Computed values

According to DFT-r2SCAN, N guest atoms at the symmetric (10-11)[1-210] tilt boundary of hcp Ru (interstitial occupancy, solute areal density of 2.53×10¹⁴ cm⁻²) has a shortest N-Ru distance of 1.91 Å, a Bader charge of the N solute of -1.05 e and an expansion normal to the boundary, relative to the clean one of 0.14 Å.